slab model of the orthorhombic Pca21 ZrO<sub>2</sub> (111) surface (free-standing, 5 cation layers), polar along c, each face carrying 2 H<sub>2</sub>O per 46 Å² cell, with 1 H⁺ fewer on the positive face and 1 more on the negative face by LDA on r²SCAN+rVV10 geometries (remark: not checked against measurements; sensitive to the arrangement of H) → vacuum level difference between the polar faces (positive minus negative) -0.46 eV
slab model of the orthorhombic Pca21 Hf<sub>0.5</sub>Zr<sub>0.5</sub>O<sub>2</sub> (001) surface (free-standing, 6 cation layers), polar axis c, Hf and Zr in alternate planes, with 2 × (O replaced by NH) on each face per 26 Å² cell, faces named by its polarization as cut by PBEsol on r²SCAN+rVV10 geometries (remark: not checked against measurements; the film left that phase as it relaxed, and what it became depends on the search; sensitive to the arrangement of H) → vacuum level difference between the polar faces (positive minus negative) 0.00 eV
slab model of the orthorhombic Pca21 HfO<sub>2</sub> (011) surface (free-standing, 8 cation layers), ε<sub>biaxial</sub> = -3%, bare slab, polar axis ∥ [001] by PBEsol on r²SCAN+rVV10 geometries (remark: not checked against measurements; it may have no barrier to the lower form; only metastable) → vacuum level difference between the polar faces (positive minus negative) -1.26 eV